First-principles data

| compound | symmetry | theory | formation energy from the elements [eV per atom] |
|---|---|---|---|
| ZnAl3 | Pm-3m | DFT (r2SCAN) | 0.04 |
| Hf₇RuPd₁₆Sn₈ | Fm3̄m | DFT (r2SCAN) | -0.63 |